Simulation summary

| Compound | Case | Theory | Remark | Lower principal strain of the electrode to fit the film (positive if tensile) [%] | Higher principal strain of the electrode to fit the film (positive if tensile) [%] |
|---|---|---|---|---|---|
| polar orthorhombic Hf0.5Zr0.5O2(001) thin film (space group Pca2_1) with nickel (001) top and bottom electrodes shorted together | 10 cation planes thick, ordered alloy, fcc Ni strained to fit the film, abrupt single-domain model, polarization counted from cubic fluorite | r2SCAN+rVV10 | not checked against measurements | -3.2 | 0.8 |